{"formula": "Bi3ScO6", "sg": "R-3", "case": "start: r²SCAN", "xc": "derived from DFT (r2SCAN)", "starting DFT (r2SCAN) gap for G0W0 [eV]": 2.36}
{"formula": "Sr3N2", "sg": "Ia-3", "xc": "r²SCAN", "enthalpy of formation [eV/atom]": -0.7, "measured": "Sr3N2 (phase not stated): formation enthalpy -93.4 kcal/mol (298 K)"}